crystal & symmetry & case & measured & method & remark & magnetic moment [μB per atom] \\
\hline
Ni$_{2}$VZrGe$_{4}$ & P4mm & - & - & GGA-PBEsol & - & 0.09 \\
VNbF$_{6}$ & I4/mmm & under biaxial strain of +3% in the (001) plane & - & HSE & - & 0.00 \\
OsMn$_{2}$Si & Pmmm & - & - & optB86b-vdW & doubtful & 0.50 \\
CaLaCoGa & F-43m & - & - & rSCAN & not the ground state & 0.32 \\
MnPt5 & Cmmm & - & - & HSE & - & 0.99 \\
hcp Co & P63/mmc & +4.5% shear strain between [1-100] and [0001] & unstrained Co (P63/mmc): saturation moment per atom 1.72 μB (bulk) & LDA (VWN) & - & 1.54 \\
AlFe$_{3}$Ge$_{2}$ & Cmmm & - & - & HSE & - & 1.19 \\
AlNiCuMg & F$\bar{4}$3m & keeping the MgPtNiAl lattice & - & GGA-PBEsol & - & 0.00 \\
PtVSSe$_{3}$ & Pm & - & - & r2SCAN+D3(BJ) & - & 0.17 \\
Ni$_{5}$Si & Cmmm & - & - & r²SCAN & - & 0.31 \\
ordered MnRu$_{2}$Al$_{1.5}$In$_{1.5}$ & I4/mmm & keeping the Mn$_{2}$Fe$_{4}$Al$_{3}$In$_{3}$ lattice & - & r2SCAN+rVV10 & - & 0.72 \\
MnPt & P4/mmm & under biaxial strain of +2.25% in the (110) plane, other dimensions fixed & - & LDA (VWN) & - & 0.00 \\
Fe6Co4MnNi & C2/m & - & - & DFT-LDA & - & 2.09 \\
Ti2NiSi & P4/mmm & on the lattice of V2NiSi & - & HSE & - & 0.56 \\
AuTi$_{3}$N & Pm$\bar{3}$m & under biaxial strain of +3% in the (001) plane & - & HISS & doubtful: the cells may be in different spin or electronic states, so their differences needn't come from the stated change & 0.38 \\
NiFe$_{2}$B$_{2}$ & P2/m & - & - & HSE & - & 1.24 \\
Zr2VAl3 & R-3m & +2.4% uniaxial strain along [0001] & - & HSE12s & - & 0.30 \\
MnO & Cmc2$_{1}$ & under biaxial strain of -3% in the (001) plane & - & r2SCAN+rVV10 & - & 0.00 \\
VMoSe$_{4}$ & P$\bar{6}$m2 & - & - & r²SCAN & - & 0.17 \\
ordered MnS$_{0.8}$Se$_{0.2}$ & Cm & keeping the Cd$_{5}$S$_{4}$Se lattice & - & r²SCAN & - & 2.50 \\
L12 Ni$_{3}$Mn & - & [110] axis strained by +2%, remaining dimensions unchanged & unstrained Ni3Mn (Cu3Au type, Pm-3m): saturation moment per atom 1.1 μB (0 K, ordered state) & HSE12s & - & 1.80 \\
ReNb₂S₂Se₄ & P3m1 & - & - & GGA-PBEsol & - & 0.08 \\
ordered Mn$_{3}$GaSn$_{0.5}$Si$_{1.5}$ & Cmmm & - & - & vdW-DF-cx & - & 0.83 \\
Pd$_{8}$CuCo & Cmmm & at 9 gigapascals & - & PBEsol+SOC & - & 0.39 \\
NiC$_{2}$N$_{2}$S$_{2}$ & C2/m & - & - & AM05+U+SOC & - & 0.28 \\
Ni$_{2}$TaMg & Fm$\bar{3}$m & keeping the MgTaRu$_{2}$ lattice & - & GGA-PBEsol & - & 0.00 \\
InTi$_{3}$O & Pm$\bar{3}$m & - & - & HSE & - & 0.74 \\
Co5In & P-62m & - & - & r²SCAN & - & 1.47 \\
Ba2Sr4Ni2SO7 & P-1 & - & - & GAM & - & 0.25 \\
D019 Co$_{3}$W & P6$_{3}$/mmc & - & - & LDA+SOC & - & 0.15 \\
V2ZrS5Te & P3m1 & - & - & r2SCAN+rVV10 & - & 0.22 \\
Ir$_{7}$Fe & Fm$\bar{3}$m & at 15 gigapascals & - & r²SCAN & not the ground state & 0.55 \\